First-principles data

Si, tin–carbon complex (Sn_Si–C_i), charge +1, Cs symmetry, local vibrational mode: the 2nd highest of 2 / RPBE at r²SCAN's lattice / harmonic wavenumber (64-site cell, one k-point): 777 cm-1
the aqueous cleavage of the Si-N bond of Si(OSiH3)2(NH2)-NHSiH3 (a cluster model of silicon oxynitride) by OH⁻, 3 further explicit waters, etchant at 1 mol/L, associative path / ωB97M-V/C-PCM//B3LYP-D4 (remark: this method missed its lab check; the change with temperature is unreliable; probably overstates the barrier, as another protonated group would leave first; ωB97M-V's Si-N barriers are far below those from measured etch rates) / log10 of the Eyring rate per bond in s⁻¹ (80 °C, 1 mol/L of etchant): 4.1
gaseous WSCl2⁻, anion of: dichlorosulfidotungsten / ωB97M-V//ωB97X-D3(BJ) (remark: a ground state's spin is unsure) / ground-state spin multiplicity: 2
InGaZnO4 (R3m) with Hf on 25% of the Zn sites (3.1×10²¹ cm⁻³), crystal with Ga and Zn in separate layers, periodic array of neutral dopants, at the undoped r2SCAN lattice, no spin-orbit coupling / HSE06 on r²SCAN geometries (remark: not checked against measurements) / Fermi level above the conduction band edge (undoped host with as many electrons in jellium): 2.959 eV
H abstraction from adsorbed SiHOC(CH3)(CHC(CH3)(O)), giving SiOC(CH3)(CHC(CH3)(O))* + H*, on Cu(111) / harmonic transition-state theory on rev-vdW-DF2 (remark: this method missed its lab check on barriers) / log10 of the forward rate constant in s⁻¹ (200 °C): 7.7 / log10 of the forward rate constant in s⁻¹ (300 °C): 8.7 / log10 of the forward rate constant in s⁻¹ (400 °C): 9.4 / log10 of the backward rate constant in s⁻¹ (300 °C, per site at unit coverages): 9.9
aluminum (111) surface, bare before adsorption, with 1.2 × 10¹⁴ F atoms/cm² adsorbed, reaction F(g) → F(surface), 0.83 nm² cell / rev-vdW-DF2//r²SCAN+rVV10 (remark: r2SCAN+rVV10 missed its lab check) / mean reaction energy (from zero up to this coverage): -5.26 eV
bare, unpassivated (110) RuAl, surface Ru atom (bonded to 6 Al and 4 Ru, and to 3 C and Ru of the adsorbate; 0.4 Å above the adsorbate-free surface's top heavy atom) beside intact adsorbed Ru(EtCp)2, coverage 1.00 per nm² / RPBE ΔSCF on r²SCAN+rVV10 geometries (remark: its lab check passed, but had no case like this; partly dissociated, with a bond stretched by over 18%; at best metastable, as a reacted form is lower) / core-level Ru 3d5/2 binding-energy shift (relative to the substrate's own line): 0.75 eV
Ru5Si3 [Pbam] / rev-vdW-DF2 / harmonic enthalpy of formation at 298 K: -0.402 eV/atom